r²SCAN shifted to the HSE06 gap+SOC predicts that C2H6BiN9OS [P-1] has a n(589 nm) at 26° from the b axis of 1.88, an index of refraction at 589 nm along a principal axis tilted 36° from a of 2.03 and a RI at 589 nm (33° from the c axis) of 2.53.
r2SCAN meta-GGA gives Ti5Ga3S [P63/mcm] a number of electrons in occupied 3p states per S atom of 4.4 and a DOS-weighted average of E − E_F over occupied S 3p states of -5.91 eV.
r2SCAN meta-GGA predicts that monoclinic Cu4Au [C2/m] has a mean atoms-in-molecules (AIM) charge on Cu of 0.11 e and a mean atoms-in-molecules (AIM) charge on Au of -0.46 e.
r2SCAN meta-GGA predicts that tetragonal SrPd4Sn6 [I-42m] has a 450 nm reflectance of 60 %, a 550 nm reflectance of 61 %, a 633 nm reflectance of 62 % and a 650 nm reflectance of 63 %.
r2SCAN meta-GGA gives BaMg2Ni [Cmcm] (remark: metallic, and in good metals electrons carry most of the heat) a bulk modulus divided by modulus of rigidity of 1.74, a longitudinal sound velocity of 3.71 km s⁻¹, a transverse sound velocity of 2.12 km s⁻¹, a v_m of 2.35 km s⁻¹, a Debye temperature of 236 K and a minimal lattice thermal conductivity (k_min) of 0.50 W/(m·K).
r2SCAN meta-GGA gives tetragonal Pt2AgIn [P4/mmm] an average volume per atom of 16.7 Å³ per atom.
r²SCAN+rVV10 shifted to the HSE06 gap predicts that monoclinic SnI2 [C2/m] has a refractive index in the long-wavelength limit of 2.74, a high-frequency dielectric constant ε_∞ of 7.52, a 589 nm refractive index of 3.12, a static electronic birefringence of 0.113, a birefringence at 589 nm of 0.199 and an E_onset (direct absorption, α = 1/μm) of 2.41 eV.
r²SCAN+rVV10 gives tetragonal AgGe2Te4 [P-42m] an interband ε_2 at 0.5 eV of 7.0, an interband ε_2 at 0.75 eV of 1.3, an interband ε_2 at 1 eV of 4.5, an interband ε_2 at 1.25 eV of 6.6, an interband ε_2 at 1.5 eV of 7.7 and an interband ε_2 at 2 eV of 8.5.
r2SCAN meta-GGA gives SrYMg2 [P4/mmm] (remark: metallic, and in good metals electrons carry most of the heat) an electronic heat conductivity λ_e at 300 K by the Wiedemann–Franz–Lorenz law of 16 W/(m·K), a bulk modulus divided by modulus of rigidity of 1.70, a longitudinal sound velocity of 4.28 km s⁻¹, a transverse sound velocity of 2.45 km s⁻¹, a v_m of 2.73 km s⁻¹, a Debye temperature of 256 K and a minimal lattice thermal conductivity (k_min) of 0.51 W/(m·K).
r²SCAN+U predicts that monoclinic InCrF4 [C2/c] has an avg. spin mag. moment per Cr (own + induced) of 3 μ_B.
r2SCAN meta-GGA gives Ca5Zn2Ga [I4/mcm] an elastic constant C11 of 49.5 GPa, an elastic constant C12 of 20.5 GPa, an elastic constant C13 of 26.1 GPa, an elastic constant C33 of 41.3 GPa, an elastic constant C44 of 25.1 GPa and an elastic constant C66 of 21.3 GPa.
r2SCAN meta-GGA gives tetragonal LaRhH2 [P4/mmm] a wavelength of the reflectance dip of 400 nm and a R at the reflectance dip of 37 %.